DFT results

DFT (PBEsol) run on hexagonal Cu3PSb (P-6m2, no. 187), under 15 GPa (remark: doubtful: the k-mesh, or the interpolation on it, may be too coarse) finished: N(E) within ~0.2 eV of E_F = 0.600 states/eV per atom